Calculated properties

B1 Rh6 Zn2 (Fm-3m); r²SCAN; ⟨V_Bader⟩(Rh): 15.3 Å³; ⟨V_Bader⟩(Zn): 11.0 Å³; ⟨V_Bader⟩(B): 5.2 Å³
Ca1 Mg8 Rh4 (I4/mmm); r²SCAN; interband ε2 at 0.5 eV: 68; interband ε2 at 0.75 eV: 34; interband ε2 at 1 eV: 22; interband ε2 at 1.25 eV: 18; interband ε2 at 1.5 eV: 15; interband ε2 at 2 eV: 12
NaAgInF6 (P42nm); r²SCAN; principal EFG component Vzz at the In site: 6.71 ×10²¹ V/m²; asymmetry parameter η of the In EFG tensor: 0.74; magnitude of e²qQ/h at the In site: 125 MHz; position of the highest-frequency peak in the indium NQR spectrum: 19.9 MHz
Mn1 P2 S6 (C2); r²SCAN+rVV10; ⟨V_Bader⟩(Mn): 9.7 Å³; ⟨V_Bader⟩(P): 10.8 Å³; ⟨V_Bader⟩(S): 26.2 Å³
In2 Mg2 Se5 (P-3m1); r²SCAN+rVV10; principal EFG component Vzz at the Mg site: 0.23 ×10²¹ V/m²; asymmetry parameter η of the Mg EFG tensor: 0.00; magnitude of e²qQ/h at the Mg site: 1.09 MHz; position of the highest-frequency peak in the magnesium NQR spectrum: 0.327 MHz; principal EFG component Vzz at the In site: -10.3 ×10²¹ V/m²; asymmetry parameter η of the In EFG tensor: 0.00
ZnAu2F8 (P4/mcc); r²SCAN; principal EFG component Vzz at the Zn site: 1.37 ×10²¹ V/m²; asymmetry parameter η of the Zn EFG tensor: 0.00; magnitude of e²qQ/h at the Zn site: 4.04 MHz; position of the highest-frequency peak in the zinc NQR spectrum: 1.21 MHz; principal EFG component Vzz at the F site: 22.2 ×10²¹ V/m²; asymmetry parameter η of the F EFG tensor: 0.20
Gd3Ni6Ga2 (Im-3m); r²SCAN; Gd 5d electron count per atom (filled states): 2.3; DOS-weighted average of E − EF over occupied Gd 5d states: -2.54 eV; Gd 4f electron count per atom (filled states): 7.1; DOS-weighted average of E − EF over occupied Gd 4f states: -5.02 eV; Ni 3d electron count per atom (filled states): 8.9; DOS-weighted average of E − EF over occupied Ni 3d states: -1.98 eV
A15 trimolybdenum silicide (Pm-3n); r²SCAN; principal EFG component Vzz at the Mo site: 4.88 ×10²¹ V/m²; asymmetry parameter η of the Mo EFG tensor: 0.00; magnitude of e²qQ/h at the Mo site: 2.60 MHz; position of the highest-frequency peak in the molybdenum NQR spectrum: 0.779 MHz; principal EFG component Vzz at the Si site: 0.00 ×10²¹ V/m²